Calculated properties

r2SCAN on r2SCAN+rVV10 geometries run on α-cristobalite SiO2(101) with 4.9 single silanols per nm², C atom (in a molecule with no bond to the surface; bonded to 3 H and N; one of 4 alike) of intact adsorbed Mo(NtBu)2(NMe2)2, coverage 0.61 per nm² finished: Bader charge of C (ground state) = 0.38 e, Bader charge of C (with the core hole, counting its charge) = -0.77 e, adsorbate's gain of Bader electrons with the core hole (which overstates the charge transfer) = 0.04, range of the initial-state C 1s shifts over the like atoms (highest less lowest) = 0.35 eV
r2SCAN on r2SCAN+rVV10 geometries run on bare AlN(10-10), C atom (in C12H10Co2O6; bonded to O and Co, and to N of the surface; one of 2 alike) of reacted dicobalt hexacarbonyl tert-butylacetylene (rearranged), coverage 0.59 per nm² (remark: other products may be lower; less sure, as electrons probably drifted into a level that the hole pulls down) finished: Bader charge of C (with the core hole, counting its charge) = 0.16 e, adsorbate's gain of Bader electrons with the core hole (which overstates the charge transfer) = 0.98